Simulation summary

According to BEEF-vdW, BaCaZnIn (F-43m) has a density of states within about 0.2 eV of the Fermi level of 0.784 states/eV per atom and a mean Fermi velocity of 4.113 10⁵ m/s.

According to r2SCAN+SOC, the (100) Pt3Cu4 surface (I4/mmm) (5.5-Å-thick slab) has a density of states within about 0.2 eV of the Fermi level of 0.734 states/eV per atom.

At the r2SCAN+SOC level, Hf2Si (P-62m) shows a density of states within about 0.2 eV of the Fermi level of 0.390 states/eV per atom.

According to r2SCAN, the (101) CaSc4Ni5 surface (P4/mmm) (12.4-Å-thick slab) has a density of states within about 0.2 eV of the Fermi level of 0.708 states/eV per atom.

At the HSE06 level, the (010) surface of Fe2CoNi3 (Cmmm) (20.9 Å film) shows a density of states within about 0.2 eV of the Fermi level of 0.335 states/eV per atom, a spin polarisation near the Fermi level of -30.58 % and a largest spin moment on one atom of 3.418 μB.

According to r2SCAN, Ta4CoSi (I422) has a density of states within about 0.2 eV of the Fermi level of 0.852 states/eV per atom.

At the AM05 level, the (110) surface of Hf2CN (P4/nmm) (11.4 Å film) shows a density of states within about 0.2 eV of the Fermi level of 0.189 states/eV per atom.

At the HSEsol level, a film with its surfaces parallel to the (110) planes of Co2ZnSi (ca. 11 Å thick, in the ordered crystal's own setting, outermost Co sites occupied by Ni) shows a density of states within about 0.2 eV of the Fermi level of 0.319 states/eV per atom and a spin polarisation near the Fermi level of 1.48 %.

According to HISS, the (001) Nb6Mn5Ru surface (Immm) (12.9-Å-thick slab) has a density of states within about 0.2 eV of the Fermi level of 0.368 states/eV per atom.

According to MS-PBEl, the (001) surface of SnTe3 (P4/nmm) (12.9 Å film) (remark: doubtful) has a density of states within about 0.2 eV of the Fermi level of 0.521 states/eV per atom.

At the mBEEF level, the (110) Nb3Ru surface (Cmcm) (10.4-Å-thick slab) shows a density of states within about 0.2 eV of the Fermi level of 0.816 states/eV per atom.

According to PBEsol, the (100) PrAgSb2 surface (P4/nmm) (6.5-Å-thick slab) has a density of states within about 0.2 eV of the Fermi level of 2.111 states/eV per atom, a spin polarisation near the Fermi level of 67.12 % and a largest spin moment on one atom of 2.164 μB.

At the PBEsol level, the (010) surface of Mg2Pt3Pd8 (P-1) (5.9 Å film) shows a density of states within about 0.2 eV of the Fermi level of 1.315 states/eV per atom.

At the r2SCAN level, the (11-20) Ge3Si2C surface (P3m1) (5.6-Å-thick slab) shows a density of states within about 0.2 eV of the Fermi level of 0.241 states/eV per atom.

At the LDA level, a sheet of Co2Te2ClBr (Pmm2) (1 layer) shows a density of states within about 0.2 eV of the Fermi level of 0.580 states/eV per atom and a largest spin moment on one atom of 0.000 μB.

At the r2SCAN-L level, Ti5Ta (P-62m) shows a density of states within about 0.2 eV of the Fermi level of 1.418 states/eV per atom.